Within r²SCAN, a free-standing (111) nanofilm (thickness 1.1 nm) of cubic OsSi (osmium monosilicide) (Pm-3m, no. 221) (atomic layers: 13, termination: Si on both faces) (remark: this method missed its lab check on elements' work functions) is found to have a workfunction ϕ of 5.25 eV.
Within HSE, a complex of a substitutional phosphorus impurity at the silicon site and a silicon vacancy in low quartz (silica) (lowest-energy structure taken separately for each charge) (remark: depends on the cell's size; the supercell may bias an open shell's anisotropy; not checked against measurements) is found to have a (+1/0) charge transition level above the VBM at -1.5% hydrostatic volume change of 2.607 eV, a (+1/0) charge transition level above the VBM at +1.5% hydrostatic volume change of 2.521 eV, a (+1/0) charge transition level above the VBM at -2% biaxial strain in the (001) plane of 2.591 eV, a Fermi level above E_V at which the stable charge state changes between +1 and 0, for the lowest-energy defect orientation at -1% strain under uniaxial stress along [100] of 2.574 eV and a Fermi level above E_V at which the stable charge state changes between +1 and 0, for the lowest-energy defect orientation at +1% strain under uniaxial stress along [100] of 2.574 eV.
A complex of a substitutional titanium impurity at the hafnium site and a substitutional zirconium impurity at the hafnium site in monoclinic hafnium oxide (P2_1/c, no. 14) (charge +1, spin 1/2, about C1 symmetry, nucleus: Zr with 7 O at 2.03 to 2.24 Å, part of the defect, 2.24 Å from the atom with the most spin) was studied in r2SCAN on HSE06 geometries (remark: hardly checked against measurements for such a metal; the isotropic part lacks core polarization; in a test radical the isotropic part was over 25% off the all-electron value), where its ⁹¹Zr anisotropic hyperfine coupling constant b (A∥ = a + 2b) equals 0.39 MHz.
Al on Ga's site next to Ti on Ga's site in beta-Ga2O3 (C2/m) (charge 0, spin 1/2, on the Ga site with 6 O at a mean 2.00 Å and the Ga site with 6 O at a mean 2.00 Å, about C1 symmetry, nucleus: O with 2 Ga at 1.82 to 1.93 Å and 1 Ti at 2.01 Å, 2.01 Å from the atom with the most spin) was studied in DD-PBE0 on HSE06 geometries (remark: the sign means little, as η is near 1), where its e²qQ/h for ¹⁷O equals -3.87 MHz.
A nitrogen antisite on the boron site in cubic BN (boron nitride) (F-43m, no. 216) (charge -1, spin 1/2, about Cs symmetry, nucleus: B with 4 N at 1.48 to 1.58 Å, 1.48 Å from the atom with the most spin, mean of 2 alike) was studied in DD-PBE0 on HSE06 geometries, where its ¹¹B Fermi contact term A_iso equals -13.3 MHz, its axial part b of the boron-11 hyperfine tensor (where A∥ = a + 2b) equals 2.11 MHz, its ¹¹B nuclear quadrupole coupling eQV_zz/h equals -0.80 MHz and its Voronoi spin population of the atom equals 0.002 electrons.
[Cu(C3H4N2)3]⁺ in aqueous solution (trigonal planar, singlet, ligand bound by 3 ring N, protonated at ring N ×3; ligand, in any protonation state: imidazole) was studied in ωB97M-V/SMD//B3LYP-D4 with no outer waters, where its HOMO level equals -8.460 eV, its lowest unoccupied MO energy (orbital may be spatially diffuse) equals 0.917 eV, its gas-to-solution transfer energy (continuum solvent model) equals -195.1 kJ mol⁻¹ and its dipole moment about the center of mass equals 1.42 D.
Within optB88-vdW//rev-vdW-DF2, the reaction Ru(Me-amd)(CO)* → Ru(CO)* + Me-amd* on Al/Ru-terminated RuAl(110) (Me-amd: N,N'-dimethylacetamidinate) (remark: the same calculation in rev-vdW-DF2 missed its lab check) is found to have an intrinsic activation energy of the surface step, from the adsorbed reactant of 0.63 eV.
Within LAK with a full core hole on r2SCAN geometries, an O atom (neighbours Zn at 1.87 Å (which has 3 O), Zn at 1.94 Å (4 O), Zn at 2.03 Å (4 O), Zn at 2.14 Å (4 O); 2.28 Å from the defect) at an O vacancy (charge +2; the missing O was bonded to 1 In and 2 Zn; nearest metals Zn at 2.1 Å, Zn at 2.1 Å, In at 2.5 Å, In at 3.4 Å and Zn at 3.5 Å) in amorphous In-Zn oxide (In:Zn = 1:1) (remark: such values missed their lab check; a learned potential made the glass) is found to have an oxygen K-edge absorption threshold shift ΔE relative to the same atom in the absence of the defect of -0.26 eV and an O K-edge absorption centroid shift relative to the same atom without the defect of -0.14 eV.
C diffusion along the Σ17 (410)[001] symmetric tilt grain boundary in fcc Ag was studied in GGA-PBEsol (remark: the same calculation in r2SCAN missed its lab check), where its substitutional C energy relative to the most stable C site there equals 0.64 eV and its relative energy of interstitial C, referenced to the most stable C state there equals 0.00 eV.
H interstitial in amorphous Sn-Zn-O (Sn:Zn = 1:1) (155-atom supercell, sample 1) was studied in r²SCAN (remark: a learned potential made the glass; not checked against measurements; the RPA puts such levels lower in energy), where its (+1/-1) transition level below the conduction band minimum (most stable site for each charge state, hydride only for charge -1) equals -1.24 eV and its E_C − ε(+1/-1) with each charge state at its lowest-energy site equals -0.61 eV.
A substitutional rhenium impurity at the magnesium site in cubic MgO (magnesium oxide) (Fm-3m, no. 225) (charge +1, spin 1, about D4h symmetry, nucleus: Mg with 6 O at 2.06 to 2.15 Å, 3.02 Å from the atom with the most spin, mean of 8 alike) was studied in PBEsol on HSE06 geometries (remark: the sign means little, as η is near 1), where its ²⁵Mg quadrupolar coupling constant C_Q equals -1.51 MHz.
Within r2SCAN+rVV10 on rescaled r2SCAN geometries, interstitial P in RhSi (Pnma) (P takes a site of Si and pushes that atom out, under 1 bar each of PH3 and H2, if no compound forms) (remark: not checked against measurements; the lowest interstitial has a host atom off its site, which may take a high barrier to reach; in the undisturbed crystal it would dissolve less, bind to vacancies more strongly and perhaps move faster) is found to have a log10 of the equilibrium concentration of dissolved P in atoms per host atom at 100 °C of -30.2, a log10 of the equilibrium concentration of dissolved P in atoms per host atom at 400 °C of -16.3 and a log10 of the equilibrium concentration of dissolved P in atoms per host atom at 800 °C of -9.7.